DFT results

TiZr2N3 (space group #164), neutral vacancy on the N sublattice (next to 6 Zr), pure-element reservoirs, 24-atom supercell / DFT (PBE) / formation energy 3.21 eV
HfZrTi6O16 (space group #1) / DFT (PBE) / mean electron effective mass 0.75 m_e
YNbO4(100) (space group #4), film 5.1 angstroms in thickness / rSCAN / electron affinity 4.00 eV
MoN (space group #194) / DFT-LDA / formation energy -0.84 eV/atom; vs measured: MoN (phase not stated): formation enthalpy -17 kcal/mol, or -0.369 eV/atom
SnPbS2, thin film exposing the (110) face, approximately 12 Å thick, {100} in cubic notation, with magnesium replacing the outermost lead / r2SCAN meta-GGA / electron affinity 3.05 eV
CuO, nanosheet / PBE+D3 / work function 4.83 eV
Sn2GePb (space group #156) / DFT (PBE) / volume 34.9 Å³/atom
W2S3Se (space group #156), Sb replacing Se (site 1 of 2), 1 in every 6 substituted / r2SCAN+D3(BJ) / net spin moment of the cell 0.915 μB / largest spin moment on one atom 0.126 μB